Computed values

| compound | space group | system | theory | volume [Å^3/atom] |
|---|---|---|---|---|
| monoclinic K2BiCPO7 | P21/m, No. 11 | +4.5% uniaxial strain along [100] | GGA-PBEsol | 17.3 |